DFT results

At the r²SCAN level, tetragonal InN6Sc5 [P4/mmm] (-3% (001) biaxial strain, out-of-plane dimension fixed) shows a calculated direct band gap of 0.439 eV. According to PET-OMAD-S (machine-learned potential), Mg4Sn3S7 [Imm2] has an isotropic shear modulus μ (Hill approximation) of 19.90 GPa, a Young's modulus (Voigt–Reuss–Hill average) of 54.14 GPa, a Poisson's ratio νH in the Hill approximation of 0.360, a longitudinal sound velocity vl (polycrystalline) of 4.798 km s⁻¹, a polycrystalline transverse sound velocity of 2.241 km s⁻¹ and a Debye temperature from elastic constants of 275.4 K. At the HSE06 level, orthorhombic AgCoCuNi [Pmm2] (uniaxial strain ε = +0.5% along [001]) shows a calculated electronic band gap of 0.00 eV. According to GGA-PBEsol, MnFe2Co4Pd2 [P3m1] has a density of states N(E) averaged over approximately EF ± 0.2 eV of 1.283 states/eV per atom, a spin polarisation in the vicinity of the Fermi level of -36.62 % and a largest single-site spin moment (m_max) of 2.657 Bohr magnetons. According to LAK, tetragonal Au3Lu2Y [P4/mmm] has a density of states N(E) averaged over approximately EF ± 0.2 eV of 0.477 states/eV per atom. At the PBEsol+DMFT level, PdTe2 [P-3m1] (+1.5% biaxial strain in the (10-10) plane) shows a calculated electronic band gap of 0.00 eV. When unstrained PdTe2 (C6, P-3m1) is measured, the band gap is 0 eV (a metal, no gap). According to PET-OMAD-S (machine-learned potential), tetragonal Sr4Zn [I4/mmm] (remark: without LO-TO splitting) has a top zone-centre optical mode of 113 cm-1. At the MACE-MPA-0 (machine-learned potential) level, monoclinic Cd5S3Te3Zn [Cm] shows a heat of formation of -0.55 eV per atom. According to r²SCAN, tetragonal CrCu9Sc2 [P4/mmm] (lattice fixed to that of Sc2CrNi9) has a magnetic moment per atom of 0.38 μB per atom. According to MACE-MPA-0 (machine-learned potential), rhombohedral Al2Ga5P3Sb4 [R3m] has a lowest zone-centre optic mode frequency (negative when imaginary) of 28.77 cm-1. At the GGA-PBEsol level, LiIr2AgO6 [R3] (+1% uniaxial strain along [11-20]) shows a density of states N(E) averaged over approximately EF ± 0.2 eV of 0.632 states/eV per atom, an elastic strain energy of 0.494 meV/atom and a uniaxial tensile stress (negative in compression) of 1.521 GPa. According to LDA, hexagonal C2GaPbZr4 [P-6m2] has a density of states N(E) averaged over approximately EF ± 0.2 eV of 0.293 states/eV per atom.